Computed values

the reaction Ru(CH2CHCHCH2)(CO)3* → Ru(CO)3* + CH2CHCHCH2* on Ru(0001) precovered with 7.5 CO per nm², 1.59 nm² cell
functional: rev-vdW-DF2
remark: this method missed its lab check on clean surfaces' barriers; the saddle has no imaginary mode on a rigid slab; it binds differently on the clean surface
ETS(covered) − ETS(clean), both relative to the gas phase: 2.18 eV

4H-SiC, chlorine-for-carbon substitution (Cl_C), 4H, on C(h), q = 0, 2S = 1, n_def = 1 × 10^20 cm^-3, directional average
functional: HSE06 (partly with r²SCAN force constants) + T-matrix and Boltzmann transport
remark: the same calculation in r2SCAN missed its lab check; leaves out scattering by the defect's spin or reorientation; from a small supercell, whose images affect the defect strongly
κph at 300 K for a 20 nm phonon-boundary scattering length: 24.0 W m-1 K-1
κph at 300 K for a 100 nm phonon-boundary scattering length: 49.8 W m-1 K-1
κph at 300 K for a 1000 nm phonon-boundary scattering length: 99.7 W m-1 K-1

hydroxylated monoclinic HfO2(-111), with 2.3 terminal OH and 2.3 bridging OH per nm², surface Hf atom (bonded to 6 O, and to N of the adsorbate; 1.5 Å below the adsorbate-free surface's top heavy atom; one of 2 alike) beside the adsorbed product of the step O-H* + Ta(NtBu)(NEt2)3 → O-Ta(NtBu)(NEt2)2* + HNEt2, coverage 0.76 per nm²
functional: HSE06 ΔSCF on r²SCAN+rVV10 geometries
remark: its lab check passed, but had no case like this; the product may have lower forms; less sure for a transition metal in a compound
Hf 4f7/2 relative binding energy (substrate line set to zero): -0.12 eV

splitting of surface-bound SiIN(CH3)2 into surface-bound SiN(CH3)2 and one iodine adatom on the silicon/titanium-terminated (131) face of C54 TiSi2 (a-axis shortest, c-axis longest)
functional: harmonic transition-state theory on rev-vdW-DF2
remark: this method missed its lab check on barriers; a bond is so stretched that an adsorbate may be little more than its pieces
log10 of the forward rate constant in s⁻¹ at 200 °C: 8.8
log10 of the forward rate constant in s⁻¹ at 300 °C: 9.5
log10 of the forward rate constant in s⁻¹ at 400 °C: 10.0

A-La2O3, bismuth-for-lanthanum substitution (Bi_La), overall spin moment 0 μB when the defect charge is +2, 1 μB when it is +1
functional: HISS
remark: one charge is never the lowest (negative U); the host also self-traps holes; such values missed their lab check
vertical emission energy for radiative capture of a hole by the defect in charge state +1: 0.18 eV
vertical photoionization energy for hole emission from charge state +2: 4.22 eV

α-Al2O3 in R-3c, Ge on Al's site next to Ge on Al's site, charge +1, spin 1/2, about C3 symmetry, nucleus: Al with 6 O at 1.83 to 2.00 Å, 3.4 Å from the atom with the most spin, mean of 3 alike
functional: DD-PBE0 on HSE06 geometries
remark: this charge is never the stable one; the isotropic part lacks core polarization
isotropic component of the aluminum-27 hyperfine interaction: 4.09 MHz
²⁷Al dipolar hyperfine coupling b (A∥ = a_iso + 2b): 0.79 MHz

sphalerite ZnSe, pair made of an indium-for-zinc substitution and a vacant selenium site (In_Zn–Va_Se), ground-state configuration in each charge state
functional: DD-r²SCAN
remark: not checked against measurements
P_min (q = +1, EF at VBM), lowest principal value of the elastic dipole tensor Pij (P > 0 for expansion): 0.6 eV
elastic dipole tensor, middle principal component, q = +1, EF at VBM, positive if the defect expands the lattice: 3.3 eV
most positive principal value of the elastic dipole tensor for charge state +1, Fermi level pinned at the VBM (positive for an expansive defect): 3.3 eV

c-BN, potassium at an interstitial site (K_i)
functional: r²SCAN
remark: the guest may have taken a host atom's site; this charge state isn't settled
Bader charge on K for defect charge state q = -2: 0.60 e

clean InN(000-1)-2×2 with In adatoms, reaction Ga(C2H5)3(g) → Ga(C2H5)2* + C2H5* (dissociative adsorption; Ga(C2H5)2 goes to the N rest atom and C2H5 to the In adatom) at an adatom and the nearest rest atom (bare In and bare N), 1.30 nm² cell
functional: HSE06-D3(BJ)//r²SCAN+rVV10
remark: not checked against measurements
adsorption energy before reaction (negative if bound): -2.80 eV
reaction energy from separated reactants to product: -3.85 eV

α-Ga2O3, calcium-for-gallium substitution (Ca_Ga)
functional: r²SCAN with HSE06 band edges + a polaron self-interaction correction
remark: such peaks were too low in GaN; this method missed its lab check on levels
luminescence peak if a centre of charge 0 captures an electron radiatively: 2.13 eV

monoclinic ZrO2, selenium-for-oxygen substitution (Se_O), 3-fold Zr-coordinated O site, mean distance 2.09 Å, total magnetic moment 1 μB for q = +1 and 0 μB for q = 0
functional: HSE06 + one-dimensional multiphonon theory
remark: it has rearranged away from the named sites; one charge is never the lowest (negative U); other routes probably dominate; depends on where the coupling is taken; such values missed their lab check badly, and real capture can be far faster
direct multiphonon-emission cross section for conduction-band electron capture at 300 K, q = +1: 3.7e-21 cm²
direct multiphonon-emission cross section for conduction-band electron capture at 150 K, q = +1: 1.2e-22 cm²
direct multiphonon-emission cross section for conduction-band electron capture at 450 K, q = +1: 7.7e-20 cm²
Cn (300 K, direct multiphonon capture, defect charge q = +1 before capture): 2.4e-14 cm³/s
Eσ for electron capture near 300 K, initial charge state q = +1: 0.18 eV

hydroxylated α-cristobalite SiO2(101) with 4.9 single silanols per nm², reaction O-AlMe(OiPr)* + OH → O-Al(OH)(OiPr)* + Me (ligand's substitution by a radical; following O-H* + AlMe2(OiPr) → O-AlMe(OiPr)* + CH4; the grafted Al is bonded to one O and one OH of the surface), surface cell area 1.63 nm²
functional: r²SCAN+rVV10
remark: an electron probably moves on adsorption; the surface has already gained unpaired spins
ZPE contribution to the adsorption energy of the precursor state before reaction: 0.08 eV

the reaction Hf(N(CH3)2)(NH2)(Cp)* → Hf(N(CH3)2)Cp(NH)* + H* on Hf/N-terminated HfN(100)
functional: harmonic transition-state theory on RPBE//rev-vdW-DF2
remark: the barrier may be too low, as DFT didn't follow the whole path
log10 of the forward rate constant in s⁻¹ at 200 °C: 5.7
log10 of the forward rate constant in s⁻¹ at 300 °C: 6.9
log10 of the forward rate constant in s⁻¹ at 400 °C: 7.8
log10 of the backward rate constant in site⁻¹ s⁻¹ at 300 °C and unit coverages: -0.3

bare Mo(110), band of the Mo-O stretch of O bonded to C and three Mo (the higher in wavenumber of 2 such; one mode per cell) at the reacting site before the step OMe* → O* + CH3* (earlier: OMe is adsorbed alone), 1.1 nm² cell
functional: rev-vdW-DF2
average bond length for the stretching mode: 2.134 Å

AlN with dual cation substitution by Zn (8.33%) and Hf (8.33%) in the layered-hexagonal (h-BN-type) phase, layers held planar, lattice-matched in plane to wurtzite (0001), biaxially strained by +2%, one SQS supercell (Al40Zn4Hf4N48)
functional: r²SCAN
remark: not checked against measurements
a lattice parameter: 3.229 Å
c lattice parameter: 4.429 Å

β-Ga2O3:Ta (C2/m) with [Ta] = 3.2×10²¹ cm⁻³ (8.33% of the Ga sites), charge-neutral periodic doping, site bonded to 6 oxygen atoms, cell fixed to the undoped r2SCAN lattice, dopant site symmetry m, no spin-orbit interaction
functional: TASK on r²SCAN geometries
remark: not checked against measurements; dopant states pin the Fermi level, so the carrier count is an estimate
change in VBM energy due to doping, with the host atom cores as reference: -0.128 eV
VBM spectral weight: 96 %
projection of the VBM state onto Ta: 0.2 %
Ev(minority spin) − Ev(majority spin): 0.002 eV
host-core-aligned shift of the conduction band minimum (CBM) with doping: 0.010 eV
unfolded spectral weight of the conduction band minimum: 60 %

gas-phase ligand exchange Cu(iPr-amd) + Al(C2H5)3 → Cu(C2H5) + Al(iPr-amd)(C2H5)2, iPr-amd: N,N'-diisopropylacetamidinate
functional: ωB97X-D3(BJ)
Cu–N interatomic distance for the bond that reacts in the first reactant: 2.02 Å
MBO(Cu–N) for the reacting bond in the first reactant: 0.97
q_Hirshfeld(Cu) in the first reactant: 0.36 e
r(Al-C) for the reacting bond of reactant 2: 1.96 Å
Mayer bond order of the second reactant's reacting aluminum–carbon bond: 1.03
q(Al) (Hirshfeld, second reactant): 0.57 e

bare Si(111), with adatoms and rest atoms (2×2), Cl atom (bonded to Si of the surface) of reacted SiMe3Cl (split into C3H9Si (on Si) and Cl (on Si)), coverage 0.65 per nm²
functional: r²SCAN+rVV10
remark: the real surface's full reconstruction is left out; other products may be lower
Cl–Si(surf) bond length: 2.08 Å
height above the topmost non-hydrogen atom of the adsorbate-free surface: 2.3 Å

cubic BAs, pair made of a beryllium-for-boron substitution and a vacant arsenic site (Be_B–Va_As), in the q = 0 charge state
functional: r²SCAN
remark: such values missed their lab check, which had only other elements; one k-point can split like atoms by about 0.3 eV
ΔEB(B 1s) relative to the perfect crystal (initial state, mean of 3 atoms 2.6 Å from the defect centre): 0.55 eV
ΔEB(B 1s) relative to the perfect crystal (initial state, mean of 2 atoms 3.6 Å from the defect centre): -0.19 eV

tetragonal ordered Mg0.5Zn0.5Se in No. 115, sodium-for-zinc substitution (Na_Zn), ordered alloy, chemical potentials referenced to the elemental phases
functional: HSE
remark: a lower state may be missing; not checked against measurements
formation energy with the Fermi level at midgap: 0.53 eV
favored charge state for the Fermi level at the gap center: -1 e
defect formation energy ΔHD,q (q = -1, EF = EV): 2.00 eV

O-site C near the a-HfO2/a-InGaZn4O7 interface, a-InGaZn4O7 side of interface 1, d = 3.7 Å
functional: HISS
remark: one site in one model; the glass itself may hold the carrier; a nearby site is lower; a lower state of another sort isn't counted; includes a wider rearrangement of the stack; an unsure charge correction; the same calculation in HSE06 missed its lab check
Et − Ev (+6/+4), a-InGaZn4O7: 0.43 eV

hexagonal HfB2 in No. 191, vacancy-mediated migration of yttrium, Hf-site substitutional–vacancy pair, vacancy also on the Hf site
functional: optB86b-vdW on r²SCAN geometries
remark: not checked against measurements; may not be converged with the cell's size
Eb(solute–vacancy), with Eb > 0 for attraction: -0.17 eV

interstitial C near the interface of SiO2 on the polar faces of 4H-SiC (model 3), 0.6 Å into the amorphous SiO2 from interface 2, the C face, (000-1), of 4H-SiC against SiO2, bonded to 1 C + 1 O at charge +2, bonded to 1 C + 1 H + 1 O + 1 Si at charge -2
functional: r²SCAN
remark: one site in one model; includes a wider rearrangement of the stack; the same calculation in HSE06 missed its lab check
effective correlation energy U for defect charge q = +1: -0.46 eV

the transition state of the gas-phase addition Nb((CH3)3CN)(N(CH3)2)3 + N2H4 → Nb((CH3)3CNH)(N(CH3)2)3(NH2NH), singlet path
functional: ωB97X-D3(BJ)
length of the breaking H–N bond: 1.38 Å
Mayer bond order of the scissile hydrogen–nitrogen bond: 0.38
Nb-N distance (forming bond): 2.32 Å
Mayer bond order (MBO) of the Nb–N bond being formed: 0.62
H-N distance (forming bond): 1.23 Å
Mayer bond order (MBO) of the H–N bond being formed: 0.45